Simulation summary

Crystal & Space group & Functional & Remark & LO phonon frequency at Γ [1/cm] & experimental value \\
\hline
double perovskite Ba$_{2}$MgWO$_{6}$ & - & revPBE+D3 & the highest of several & 693 & - \\
scheelite-type BaWO4 & I41/a & r²SCAN & the highest of several in any direction & 901 & - \\
rutile MgF2 & P42/mnm & HSEsol & the highest of several in any direction & 630 & - \\
potassium gadolinium fluoride K$_{3}$GdF$_{6}$ & P2$_{1}$/c, no. 14 & RPBE & the highest of several in any direction & 391 & - \\
rubidium iron molybdenum oxide RbFeMo$_{2}$O$_{8}$ & P$\bar{3}$m1, no. 164 & revPBE & the highest of several in any direction & 922 & - \\
rock-salt EuS & Fm-3m & BEEF-vdW & the same as its TO mode, since it is a metal in this method & 177 & zone-centre LO phonon = 278 cm⁻¹ (cubic, 2 K, IR measurement) \\
elpasolite Cs$_{2}$NaFeCl$_{6}$ & - & PBEsol & the highest of several & 286 & - \\
Ruddlesden-Popper Sr2TiO4 & I4/mmm & r2SCANh & the highest of several in any direction & 737 & - \\